monoclinic zirconia, F substitutional on O (F_O), O site with CN = 3, net defect charge +1 e / GGA-PBEsol / distance from F to Zr (the nearest Zr): 2.16 Å / stretching force constant between F and Zr (the nearest Zr): 3.7 eV/Å² / distance from F to Zr (the 2nd nearest Zr): 2.19 Å / stretching force constant between F and Zr (the 2nd nearest Zr): 2.5 eV/Å² / distance from F to Zr (the 3rd nearest Zr): 2.29 Å / stretching force constant between F and Zr (the 3rd nearest Zr): 1.3 eV/Å²